DFT results

| crystal | case | theory | remark | C_Q (e²qQ/h) of ¹⁷O [MHz] |
|---|---|---|---|---|
| amorphous InGaZnO4 of low density (5.53 g/cm³) | O atom (bonded to 1 In, 1 Ga and 2 Zn at 1.84 to 2.47 Å), defect-free, quenched sample 2 | r2SCAN with semicore states | such values missed their lab check; a learned potential made the glass | 3.57 |